Simulation summary

Compound	System	Functional	Remark	Result
gas-phase dissociation SnCp(OH) → SnCp + OH	-	r2SCAN-D4//ωB97X-D3(BJ)	not checked against measurements	bond dissociation energy at 0 K 3.97 eV
gaseous AlH(CH3)Br	10 Pa mixed with 100 Pa of N2	unimolecular rate theory on ωB97M(2)//PBE0-D3(BJ)	the same calculation in ωB97M-V missed its lab check on main-group rates	log10 of the total one-step unimolecular decomposition rate in s⁻¹ (100 °C) -27.2; log10 of the total one-step unimolecular decomposition rate in s⁻¹ (200 °C) -18.7; log10 of the total one-step unimolecular decomposition rate in s⁻¹ (300 °C) -13.1; log10 of the total one-step unimolecular decomposition rate in s⁻¹ (400 °C) -9.1; temperature at which the total one-step unimolecular decomposition rate reaches 0.01 s⁻¹ 705 °C
the aqueous cleavage of the Si-Si bond of Si(SiH3)(NH2)(OH)-SiH3 (a cluster model of silicon with nitrogen) by OH⁻	3 further explicit waters, etchant at 1 mol/L, associative path	PBE0-D3(BJ)/SMD//B3LYP-D4	this method missed its lab check	Gibbs energy of the reactant complex relative to the separated reactants (25 °C) -10.2 kJ/mol; Gibbs energy of the first transition state relative to the separated reactants (Si-O forms, 25 °C) 42.6 kJ/mol; Gibbs energy of the first intermediate relative to the separated reactants (adduct, 25 °C) 14.6 kJ/mol; Gibbs energy of the second transition state relative to the separated reactants (Si-Si breaks, 25 °C) 19.2 kJ/mol; Gibbs energy of the second intermediate relative to the separated reactants (with the bond broken and a new group on the center, 25 °C) -9.2 kJ/mol; Gibbs energy of the third transition state relative to the separated reactants (H transfer, 25 °C) -5.3 kJ/mol
gas-phase reaction Hf(NMe2)3(NSi2H6) → Hf(NMe2)3 + NSi2H6	NSi2H6: disilylamido	ωB97M(2)//PBE0-D3(BJ)	not checked against measurements	bond dissociation enthalpy at 298 K 502.1 kJ/mol